the (110) ScHfIr$_{2}$ surface [P4/mmm, #123] (slab thickness = 8.8 Å) was studied in r2SCAN, where its surface energy equals 1.94 J/m².